Calculated properties

Task: estimate the r2SCAN+SOC result for holes in Sb2Se2S in R-3m (remark: The undoped crystal's own electrons and holes change the coefficient by 10 μV/K or more up to 10¹⁸ per cm³ at 300 K, up to 10¹⁹ at 600 K and up to 10²⁰ at 900 K, and the second set's often at heavier doping and lower temperature too. Those values hang on the gap, and on giving electrons and holes the same relaxation time. r2SCAN usually makes a gap too narrow. HSE06 gives these bands a gap of 0.18 eV).
Answer: maximum S²σ/τ at 900 K 90 ×10¹⁰ W/(m K² s)

Task: estimate the HSE06+SOC result for holes in YBiO3 in R3c.
Answer: maximum S²σ/τ at 300 K 15 ×10¹⁰ W/(m K² s), maximum S²σ/τ at 600 K 24 ×10¹⁰ W/(m K² s) and maximum S²σ/τ at 900 K 23 ×10¹⁰ W/(m K² s)

Q: What does r2SCAN+SOC give for holes in BaZnOTe in P63mc?
A: The peak relaxation-time-normalized power factor at 900 K with S at least 100 μV K⁻¹ in absolute value is 17 ×10¹⁰ W/(m K² s).

Q: What does HSE06+SOC give for holes in SrMg5Sb4 in P-3m1?
A: The maximum S²σ/τ at 300 K is 3.2 ×10¹⁰ W/(m K² s), the maximum S²σ/τ at 600 K is 9.9 ×10¹⁰ W/(m K² s) and the maximum S²σ/τ at 900 K is 17 ×10¹⁰ W/(m K² s).

Task: estimate the r2SCAN+SOC result for holes in Ba2WO5 in Pnma (remark: The holes are so heavy that they may hop rather than move in bands, which the calculation assumes).
Answer: maximum S²σ/τ at 300 K 11 ×10¹⁰ W/(m K² s)

Task: estimate the HSE06+SOC result for holes in WSe2 (tungsten diselenide) in P-6m2.
Answer: maximum S²σ/τ at 300 K 11 ×10¹⁰ W/(m K² s), maximum S²σ/τ at 600 K 25 ×10¹⁰ W/(m K² s) and maximum S²σ/τ at 900 K 38 ×10¹⁰ W/(m K² s)

Task: estimate the r2SCAN+SOC result for holes in BaCu4As2 in R-3m (remark: The undoped crystal's own electrons and holes change the coefficient by 10 μV/K or more up to 10²¹ per cm³ at 300 K, up to 10²¹ at 600 K and up to 10²¹ at 900 K, and the second set's often at heavier doping and lower temperature too. Those values, of which some even have their sign reversed, hang on the overlap, and on giving electrons and holes the same relaxation time. r2SCAN can close a real gap).
Answer: maximum S²σ/τ at 300 K 0.26 ×10¹⁰ W/(m K² s), maximum S²σ/τ at 600 K 0.35 ×10¹⁰ W/(m K² s) and maximum S²σ/τ at 900 K 0.50 ×10¹⁰ W/(m K² s)

Task: estimate the HSE06+SOC result for mobile electrons in TiPtSi in F-43m.
Answer: maximum S²σ/τ at 300 K 12 ×10¹⁰ W/(m K² s), maximum S²σ/τ at 600 K 45 ×10¹⁰ W/(m K² s) and maximum S²σ/τ at 900 K 80 ×10¹⁰ W/(m K² s)

Q: What does HSE06+SOC give for holes in SbAsTe3 in C2/m?
A: The maximum S²σ/τ at 600 K is 37 ×10¹⁰ W/(m K² s) and the maximum S²σ/τ at 900 K is 59 ×10¹⁰ W/(m K² s).